Simulation summary

Formula  System  Method  Remark  Initial-state O 1s binding energy relative to the average for oxygen in the defect-free film [eV]  O 1s binding energy shift in the initial-state approximation, relative to the same atom without the defect [eV]
amorphous Ga-Zn oxide (Ga:Zn = 2:1)  O atom (bonded to 3 Ga; 3.08 Å from the defect) at an O vacancy (charge +2; the missing O was bonded to 3 Ga; nearest metals Ga at 2.0 Å, Ga at 2.5 Å, Ga at 3.1 Å, Ga at 3.5 Å and Ga at 3.5 Å)  r²SCAN  not checked against measurements; a learned potential made the glass; without the cell's charged background, about 0.2 eV higher per unit of positive charge; with the core hole its sign may differ  0.44  -0.10